Computed values

compound & symmetry & system & theory & density of electronic states g(E) within roughly 0.4 eV on either side of the Fermi level [states/eV per atom] \\
\hline
TaNbAl6 & C2/m & - & LAK & 0.136 \\
hexagonal TaSiC$_2$ & P6$_3$mc & - & DFT-PBE & 0.339 \\
triclinic HfSTe & P$\bar{1}$ & - & DFT (LDA) & 0.123 \\
WHf3Se8 & Pmm2 & P substituting for Se (site 2 of 4), 1 in 16 & PBE+D3(BJ) & 0.412 \\